Calculated properties

the reaction Ni(iPr-dad)2* → Ni(CH3CH(CH3)NCHCHNC(CH3)CH3)(iPr-dad)* + H* on Ni/Si-terminated NiSi(010) (axes b < a < c), iPr-dad: 1,4-diisopropyl-1,4-diazabutadiene / optB88-vdW//rev-vdW-DF2 (remark: this method puts whole depositions too far uphill) / reaction energy with each species adsorbed separately: -0.79 eV